| formula | space group | case | functional | remark | result |
|---|---|---|---|---|---|
| BeSiSb2 | I-42d | - | r²SCAN | - | ordinary index of refraction no (E ⊥ c) 3.487; refractive index for polarisation parallel to the c-axis 3.472 |
| Ho₃GaO₆ | Cmc2₁ | at 300 K | r²SCAN | - | phonon thermal conductivity (κph) 6.0 W m-1 K-1; isotopically pure κph 6.0 W m-1 K-1; κL at 100 nm grain size 3.6 W m-1 K-1; lattice thermal diffusivity 2.4 mm²/s; constant-volume heat capacity 2.53 MJ/(m³ K); heat-capacity-weighted anharmonic phonon linewidth as a percentage of frequency 1.8 |
| RbCu₂Br₃ | Cmcm | conduction-band electrons | r2SCAN + SOC | - | thermopower at 900 K for a doping level of 1e+18 cm⁻³ -496 μV K⁻¹; thermopower at 900 K for a doping level of 1e+19 cm⁻³ -301 μV K⁻¹; thermopower at 900 K for a doping level of 1e+20 cm⁻³ -128 μV K⁻¹ |
| HgCd4Te5 | R3m | at 300 K | r2SCAN+rVV10 | - | median free path of the heat carriers 22 nm; thermal-conductivity-weighted median phonon group velocity 1.4 km s⁻¹; median lifetime of the phonons responsible for heat conduction 15 ps |
| PrAsS | Pnma | - | r2SCAN + SOC | The undoped crystal's own electrons and holes change the coefficient by 10 μV/K or more up to 10¹⁸ per cm³ at 300 K, up to 10¹⁹ at 600 K and up to 10²⁰ at 900 K, and the second set's often at heavier doping and lower temperature too. Those values, of which some even have their sign reversed, hang on the gap, and on giving electrons and holes the same relaxation time. r2SCAN usually makes a gap too narrow. In the DFT code and without spin-orbit coupling, HSE06 gives these bands a gap of 0.05 eV | undoped electrical conductivity over relaxation time along the c axis at 300 K 0.68 ×10¹⁸ per Ω m s; undoped electrical conductivity over relaxation time along the c axis at 600 K 3.6 ×10¹⁸ per Ω m s; undoped electrical conductivity over relaxation time along the c axis at 900 K 7.3 ×10¹⁸ per Ω m s |
| SrSnS₃ | Pnma | - | r²SCAN | - | highest polar LO phonon frequency 343 1/cm |
| Sc6Te2S | C2/m | - | r²SCAN | - | SC gap 0.025 meV; London length λL 100 nm; SC coherence length (ξ) 1500 nm; electronic heat capacity coefficient renormalised by electron-phonon coupling 20 mJ/(K² mol of formula units); density of states at the Fermi level for both spins 0.70 per eV per atom; plasma frequency 2.3 eV |
| Sc₃AsO₇ | C222₁ | - | r²SCAN | - | elastic stiffness C44 123 GPa; elastic stiffness C55 146 GPa; elastic stiffness C66 78.4 GPa |